FeSi15H14 [P1] by DFT-r2SCAN → modulus of rigidity (G) 19 GPa, modulus of elasticity in tension 46 GPa
TaReSi4 [P6422] by DFT-r2SCAN → modulus of rigidity (G) 153 GPa, modulus of elasticity in tension 374 GPa
wolframite-type InNbO4 by r2SCAN+rVV10 → modulus of rigidity (G) 69 GPa, modulus of elasticity in tension 184 GPa
Bi2MoO5Cl2 [P2/c] by r2SCAN+rVV10 → modulus of rigidity (G) 27 GPa, modulus of elasticity in tension 67 GPa
KCa4P2Br3 [R-3m] by DFT-r2SCAN → modulus of rigidity (G) 21 GPa, modulus of elasticity in tension 52 GPa
Bi4AuTe3 [R-3m] by r2SCAN+D4 → modulus of rigidity (G) 14 GPa, modulus of elasticity in tension 38 GPa
Li4GeSe4 [Pnma] by r2SCAN+rVV10 → modulus of rigidity (G) 14 GPa, modulus of elasticity in tension 36 GPa
MgAlIO6 [P42nm] by DFT-r2SCAN → modulus of rigidity (G) 116 GPa, modulus of elasticity in tension 287 GPa
Ga2BiSb [I-42d] by r2SCAN+rVV10 → modulus of rigidity (G) 30 GPa, modulus of elasticity in tension 75 GPa
Rb7Ga(BF4)Br7 [R3m] by r2SCAN+rVV10 → modulus of rigidity (G) 7 GPa, modulus of elasticity in tension 19 GPa
AuVO3 [Pnma] by DFT-r2SCAN → modulus of rigidity (G) 7 GPa, modulus of elasticity in tension 16 GPa
NdAl3C3 [P63/mmc] by DFT-r2SCAN → modulus of rigidity (G) 134 GPa, modulus of elasticity in tension 314 GPa
Tl6Cd2Br3Cl7 [Cm] by r2SCAN+rVV10 → modulus of rigidity (G) 8 GPa, modulus of elasticity in tension 22 GPa
Al4PS2Br5 [Cmc21] by r2SCAN+rVV10 → modulus of rigidity (G) 12 GPa, modulus of elasticity in tension 29 GPa
LaAlN [P4/nmm] by r2SCAN+rVV10 → modulus of rigidity (G) 37 GPa, modulus of elasticity in tension 100 GPa
HfCu [P4/nmm] by DFT-PBEsol → modulus of rigidity (G) 61 GPa, modulus of elasticity in tension 159 GPa